Within DFT-HSE06, C_Al–V_Al in alpha-Al2O3 (charge +1, spin 3/2, about C1 symmetry, nucleus: Al with 6 O at 1.89 to 1.95 Å, part of the defect, 3.71 Å from the atom with the most spin) (remark: a state with opposed spins is lower; the ground state is unsure; the isotropic part lacks core polarization) is found to have an isotropic ²⁷Al hyperfine coupling a of -0.11 MHz and an axial ²⁷Al hyperfine coupling b (A∥ = a + 2b) of 0.18 MHz. Within r²SCAN on HSE06 geometries, O_N–H_i in wurtzite AlN (charge +1, spin 1/2, about Cs symmetry, nucleus: Al with 4 N at 1.88 to 1.90 Å, 3.96 Å from the atom with the most spin, mean of 2 alike) (remark: this charge is never the stable one; the isotropic part lacks core polarization) is found to have an isotropic ²⁷Al hyperfine coupling a of 29.5 MHz and an axial ²⁷Al hyperfine coupling b (A∥ = a + 2b) of 3.30 MHz.